First-principles data

RuAl2 (space group I4/mmm, tetragonal), -0.5% uniaxial deformation along [100]; DFT (PBE); cell length c 8.488 Å; density 6.119 g/cm3; average distance from each atom to its closest neighbor 2.605 Å; shortest Ru–X distance (X in the first shell) 2.605 Å; largest Ru–ligand distance in the first coordination shell 3.159 Å; mean transverse normal strain 0.139 %; vs experiment: unstrained RuAl2 (Fddd): density 6.206 g/cm³ (X-ray)
Sr2HfZrO6 (space group Pmm2, orthorhombic); DFT (PBE) (remark: doubtful: it includes the strain energy of another functional's geometry); formation energy -3.32 eV/atom
GaAlO3 (space group R3c, rhombohedral), under biaxial strain of +1.6% in the (0001) plane, other dimensions fixed; DFT (PBE); average distance from each atom to its closest neighbor 1.924 Å; shortest Ga–X distance (X in the first shell) 1.960 Å; largest Ga–ligand distance in the first coordination shell 2.138 Å
ZrMoN2 (space group P-6); PW91; formation energy -1.27 eV/atom
TiSi3O8 (space group I-42d, tetragonal), I212121-ordered; MACE-MPA-0 (machine-learned potential); formation energy -3.00 eV/atom
Li3NbS4 (space group P-43m), +2.25% biaxial strain in the (001) plane, other dimensions held; HSE06@PBE; computed lowest direct band-gap energy E_dir 4.348 eV
Ge3Sb4 (space group P63/m, hexagonal); DFT (PBEsol) (remark: without LO-TO splitting); highest Γ-point phonon frequency 212 1/cm
rock-salt MgS; GLLB-SC; conduction-band effective mass 0.39 m0
CaPbTi2O6 (space group P4/mmm, tetragonal); HSE03; computed energy gap 2.46 eV
MgZnTe2 (space group P1, triclinic), Cm ordered phase, 58% dissimilar pairs; HSE03; computed energy gap 2.26 eV
Pb4SnTe5 (space group C2/m, monoclinic); GFN1-xTB (tight binding); lowest optical-branch frequency at the BZ center (negative for an imaginary mode) 46.90 1/cm
YSc2InN4 (space group P2/m, monoclinic), under biaxial strain of +2.25% in the (001) plane, other dimensions fixed; DFT (PBEsol); average distance from each atom to its closest neighbor 2.303 Å; shortest N–X distance (X in the first shell) 2.261 Å; largest N–ligand distance in the first coordination shell 2.432 Å